Calculated properties

According to DFT (r2SCAN), an O vacancy with one H 3.9 Å away (charge 0; as H on metal; the missing O was bonded to 1 In, 2 Ga and 1 Zn; the metals nearest to the vacant site are In at 2.0 Å, Zn at 2.3 Å, Zn at 2.4 Å, In at 2.6 Å and Zn at 3.5 Å) in reduced-density amorphous InGaZnO4 (ρ = 5.24 g cm⁻³) (remark: not checked against measurements; a learned potential made the glass; it may ionize in a larger cell; this form is never the stable one in HSE06) has a square root of the second central moment of the full EPR spectrum due to In, Ga and H hyperfine interactions of 337.0 mT, a root-mean-square width of the entire electron spin resonance spectrum arising from indium, gallium and hydrogen hyperfine interactions (neglecting the nucleus that broadens it most) of 64.8 mT and a participation ratio P of the spin distribution (~170-atom cell, whole cell = 1) of 0.063.
According to HSE06 on r2SCAN geometries, an O vacancy with one H 2.3 Å away (charge 0; as H on metal; the missing O was bonded to 3 In; the metals nearest to the vacant site are In at 1.9 Å, In at 2.1 Å, In at 2.2 Å, In at 2.9 Å and In at 3.3 Å) in non-crystalline In-Zn oxide of metal composition In:Zn = 5:1 (remark: not checked against measurements; a learned potential made the glass; it may ionize in a larger cell; this form is never the stable one in HSE06) has a square root of the second central moment of the full EPR spectrum due to In, Ga and H hyperfine interactions of 178.4 mT, a root-mean-square width of the entire electron spin resonance spectrum arising from indium, gallium and hydrogen hyperfine interactions (neglecting the nucleus that broadens it most) of 120.3 mT and a participation ratio P of the spin distribution (~170-atom cell, whole cell = 1) of 0.067.
According to HSE06 on r2SCAN geometries, an O vacancy (charge +1) in non-crystalline In-Ga oxide of metal composition In:Ga = 1:5 (remark: not checked against measurements; a learned potential made the glass; such forms are almost never the stable ones; some sites may ionize in a larger cell; some sites aren't minima in HSE06) has an rms width of the whole ESR spectrum from In, Ga and H hyperfine splittings (mean of 27 sites) of 153.1 mT, a minimum standard deviation of the full EPR spectrum due to In, Ga and H hyperfine coupling among 27 sites of 53.5 mT, a σ of the entire EPR pattern (In, Ga and H hfs), max of 27 sites of 714.9 mT and a standard deviation (1σ) across 27 sites of the overall rms ESR linewidth from In, Ga and H hyperfine coupling of 147.6 mT.
According to HSE06 on r2SCAN geometries, an O vacancy holding one H (charge 0; with one electron trapped on metals) in non-crystalline In-Ga oxide of metal composition In:Ga = 1:2 (remark: not checked against measurements; a learned potential made the glass; such forms are almost never the stable ones; some sites may ionize in a larger cell; some sites have a separate and much higher structure than the next lower charge's) has an rms width of the whole ESR spectrum from In, Ga and H hyperfine splittings (mean of 22 sites) of 292.6 mT, a minimum standard deviation of the full EPR spectrum due to In, Ga and H hyperfine coupling among 22 sites of 73.4 mT, a σ of the entire EPR pattern (In, Ga and H hfs), max of 22 sites of 937.1 mT and a standard deviation (1σ) across 22 sites of the overall rms ESR linewidth from In, Ga and H hyperfine coupling of 266.3 mT.